DFT results

crystal	theory	remark	top zone-centre optical mode [cm⁻¹]
γ-iron disilicide	DFT-r2SCAN	without LO-TO splitting	326